Computed values

## trigonal BiSb2Te3 in P-3m1, neutral tellurium vacancy (VTe) (next to 3 Bi and 3 Sb), 48 atoms/cell
r2SCAN+D3(BJ) results
average nearest-neighbor outward relaxation at the defect site: -0.146 Å
largest displacement magnitude among host-lattice atoms: 0.621 Å

## monoclinic Pt11In5 in P2/m, neutral platinum-on-indium antisite defect (PtIn) (next to 12 Pt), 32 atoms/cell
DFT (r2SCAN) results
average nearest-neighbor outward relaxation at the defect site: -0.024 Å
largest displacement magnitude among host-lattice atoms: 0.043 Å

## NbPt12Al3 in P4/mmm, neutral Al vacancy (site 1 of 2), 32-atom cell
DFT (r2SCAN) results
average nearest-neighbor outward relaxation at the defect site: -0.018 Å
largest displacement magnitude among host-lattice atoms: 0.095 Å

## monoclinic Mg8YAg4 in C2/m, neutral magnesium-on-silver antisite defect (MgAg), 26 atoms/cell
DFT (r2SCAN) results
average nearest-neighbor outward relaxation at the defect site: 0.048 Å
largest displacement magnitude among host-lattice atoms: 0.079 Å

## tetragonal PtPd9Au2 in P4/mmm, neutral palladium vacancy (VPd) (site 1 of 4), 24 atoms/cell
DFT (r2SCAN) results
average nearest-neighbor outward relaxation at the defect site: -0.050 Å
largest displacement magnitude among host-lattice atoms: 0.083 Å

## UNi2P2 in I4/mmm, neutral Ni-on-P antisite, 25-atom cell
DFT-PBEsol results
average nearest-neighbor outward relaxation at the defect site: -0.008 Å
largest displacement magnitude among host-lattice atoms: 0.079 Å

## trigonal Hf6PdAs2 in P31m, neutral arsenic vacancy (VAs), 27 atoms/cell
DFT (r2SCAN) results
average nearest-neighbor outward relaxation at the defect site: 0.031 Å
largest displacement magnitude among host-lattice atoms: 0.094 Å

## orthorhombic PtPd14Bi in Amm2, neutral palladium vacancy (VPd) (site 2 of 7), 32 atoms/cell
DFT (r2SCAN) results
average nearest-neighbor outward relaxation at the defect site: -0.045 Å
largest displacement magnitude among host-lattice atoms: 0.072 Å

## Ca2Ni2Zn in Immm, neutral Ca-on-Zn antisite, 40-atom cell
DFT (r2SCAN) results
average nearest-neighbor outward relaxation at the defect site: 0.252 Å
largest displacement magnitude among host-lattice atoms: 0.273 Å

## trigonal MgZrPd in P31m, neutral magnesium-on-palladium antisite defect (MgPd) (6-fold site), 27 atoms/cell
DFT (r2SCAN) results
average nearest-neighbor outward relaxation at the defect site: 0.073 Å
largest displacement magnitude among host-lattice atoms: 0.248 Å

## tetragonal ordered Na0.5Li0.5BaH3 in P4/mmm, neutral sodium-on-lithium antisite defect (NaLi), 40 atoms/cell
DFT (r2SCAN) results
average nearest-neighbor outward relaxation at the defect site: 0.123 Å
largest displacement magnitude among host-lattice atoms: 0.144 Å

## Hf3CrAl3Ge2 in P31m, neutral Hf vacancy, 27-atom cell
DFT-PBEsol results
average nearest-neighbor outward relaxation at the defect site: -0.021 Å
largest displacement magnitude among host-lattice atoms: 0.086 Å

## trigonal IrPd2Te6 in P-31m, neutral palladium vacancy (VPd), 27 atoms/cell
DFT (r2SCAN) results
average nearest-neighbor outward relaxation at the defect site: 0.226 Å
largest displacement magnitude among host-lattice atoms: 0.229 Å

## orthorhombic Sc4Sb3Se in Cmmm, neutral antimony-on-scandium antisite defect (SbSc) (next to 4 Sb and 2 Se), 32 atoms/cell
DFT (r2SCAN) results
average nearest-neighbor outward relaxation at the defect site: 0.092 Å
largest displacement magnitude among host-lattice atoms: 0.164 Å

## tetragonal ordered Ga0.125Al0.875P in P-42m, neutral aluminum vacancy (VAl) (site 3 of 4), 64 atoms/cell
hybrid DFT (HSE06) results
average nearest-neighbor outward relaxation at the defect site: 0.005 Å
largest displacement magnitude among host-lattice atoms: 0.025 Å

## orthorhombic In5GaP6 in C222, neutral indium vacancy (VIn) (site 3 of 3), 24 atoms/cell
DFT (r2SCAN) results
average nearest-neighbor outward relaxation at the defect site: -0.038 Å
largest displacement magnitude among host-lattice atoms: 0.113 Å

## Ga5Al3As8 in R3m, neutral As-on-Ga antisite (site 3 of 5), 48-atom cell
DFT (r2SCAN) results
average nearest-neighbor outward relaxation at the defect site: 0.142 Å
largest displacement magnitude among host-lattice atoms: 0.220 Å

## monoclinic CdSn5Se6 in C2/m, neutral tin-on-selenium antisite defect (SnSe) (site 2 of 2), 36 atoms/cell
DFT (r2SCAN) results
average nearest-neighbor outward relaxation at the defect site: 0.007 Å
largest displacement magnitude among host-lattice atoms: 0.203 Å

## BaMg2AuZn in I4mm, neutral Ba vacancy, 25-atom cell
DFT (r2SCAN) results
average nearest-neighbor outward relaxation at the defect site: -0.027 Å
largest displacement magnitude among host-lattice atoms: 0.098 Å

## tetragonal ordered In0.25Ga0.25Al0.5N in I-42m, neutral gallium vacancy (VGa), 32 atoms/cell
DFT (r2SCAN) results
average nearest-neighbor outward relaxation at the defect site: 0.203 Å
largest displacement magnitude among host-lattice atoms: 0.204 Å

## BiSb2GaTe6 in Cm, neutral Te vacancy (site 4 of 6), 30-atom cell
rVV10 results
average nearest-neighbor outward relaxation at the defect site: 0.119 Å
largest displacement magnitude among host-lattice atoms: 0.162 Å

## hexagonal SrNi3Si2 in P63/mmc, neutral silicon vacancy (VSi), 36 atoms/cell
DFT (r2SCAN) results
average nearest-neighbor outward relaxation at the defect site: -0.072 Å
largest displacement magnitude among host-lattice atoms: 0.428 Å

## tetragonal ZrNi5Si in P4/mmm, neutral nickel-on-silicon antisite defect (NiSi), 28 atoms/cell
DFT (r2SCAN) results
average nearest-neighbor outward relaxation at the defect site: 0.029 Å
largest displacement magnitude among host-lattice atoms: 0.030 Å

## triclinic AgPS4 in P-1, neutral silver vacancy (VAg) (site 2 of 2), 36 atoms/cell
r2SCAN+D3(BJ) results
average nearest-neighbor outward relaxation at the defect site: -0.214 Å
largest displacement magnitude among host-lattice atoms: 1.100 Å

## Co2PdAl3 in P4/mmm, neutral Pd vacancy, 24-atom cell
DFT (r2SCAN) results
remark: doubtful: the result may have an error that comes from the set-up or the analysis
average nearest-neighbor outward relaxation at the defect site: -0.017 Å

## rhombohedral ordered LiMg0.5Zn0.5N in R3m, neutral zinc-on-nitrogen antisite defect (ZnN) (next to 4 Li, 3 Mg and 1 Zn), 24 atoms/cell
DFT (r2SCAN) results
average nearest-neighbor outward relaxation at the defect site: 0.167 Å
largest displacement magnitude among host-lattice atoms: 0.225 Å

## hexagonal RaPdO3 in P63mc, neutral radium vacancy (VRa), 30 atoms/cell
DFT (r2SCAN) results
average nearest-neighbor outward relaxation at the defect site: 0.071 Å
largest displacement magnitude among host-lattice atoms: 0.103 Å

## tetragonal Cd2HgS2Se in I-4m2, neutral mercury-on-cadmium antisite defect (HgCd), 30 atoms/cell
DFT (r2SCAN) results
average nearest-neighbor outward relaxation at the defect site: 0.021 Å
largest displacement magnitude among host-lattice atoms: 0.033 Å

## Ti2Ta2Co in I4/mmm, neutral Ti-on-Ta antisite, 25-atom cell
DFT-PBEsol results
average nearest-neighbor outward relaxation at the defect site: -0.003 Å
largest displacement magnitude among host-lattice atoms: 0.035 Å

## tetragonal ordered CaZn2Ge0.5Si1.5 in P-4m2, neutral calcium vacancy (VCa), 30 atoms/cell
DFT (r2SCAN) results
average nearest-neighbor outward relaxation at the defect site: -0.029 Å
largest displacement magnitude among host-lattice atoms: 0.080 Å

## triclinic BeCd3Zn2Te6 in P1, neutral zinc vacancy (VZn) (site 1 of 2), 24 atoms/cell
DFT (r2SCAN) results
average nearest-neighbor outward relaxation at the defect site: -0.107 Å
largest displacement magnitude among host-lattice atoms: 0.143 Å

## trigonal Cs2ThCl6 in P-3m1, neutral cesium vacancy (VCs), 27 atoms/cell
DFT (r2SCAN) results
average nearest-neighbor outward relaxation at the defect site: 0.088 Å
largest displacement magnitude among host-lattice atoms: 0.138 Å